When Cu2HgSnS2Se2 (P1) (at 4 GPa) is calculated with DFT (r2SCAN), the reflectance at 589 nm is 29.00 %, the refractive index at 589 nm is 3.039, the extinction coefficient at 589 nm is 0.897, the refractive index at 193 nm is 2.079 and the extinction coefficient at 193 nm is 1.659.

When the niobium ruthenium platinum silicide Nb4Ru3PtSi8 (I-42m) is calculated with N12 (remark: doubtful: it includes the strain energy of another functional's geometry), the energy of formation is -0.62 eV per atom.

When Ti2Cr2C3N (R-3m) is calculated with DFT (r2SCAN), the calculated band gap is 0.00 eV.

We ran evGW@r2SCAN on Ge3AsO4F3 (P1) and found that its calculated band gap is 7.06 eV.

When CsMoBr6 (R-3m) is calculated with MACE-MPA-0 (machine-learned potential), the bulk modulus is 8 GPa.

We ran PBEsol+D3 on KSbCl4 (C2/m) (remark: doubtful: it relaxed to a cell whose proportions differ from the given one's by over 8%) and found that its bulk modulus is 27 GPa.

We ran PET-MAD-S 1.6 (machine-learned potential) on Ga4SnSb2Te (Cm) and found that its transverse speed of sound in a polycrystal is 2.057 km/s and its elastic Debye temperature is 219.7 K.

We ran PET-OMat-S (machine-learned potential) on Y2CoReCSi2 (Cm) and found that its energy of formation is -0.68 eV per atom.